| crystal | space group | method | formation energy [eV/atom] |
|---|---|---|---|
| tetragonal KSr(OH)Se·4H2O | No. 99 | r²SCAN+rVV10 | -1.31 |